bare Ta(110), ordered monolayer of the sulfonic acid C6H6O3S (R-SO3H → RSO3* + ½ H2, R = phenyl), 4.35 molecules per nm², 2 per cell; rev-vdW-DF2 (remark: this kind of calculation missed its lab check); molecular layer thickness, taken as the vertical distance from the uncoated surface's top atom to the layer's top atom, H not counted: 7.2 Å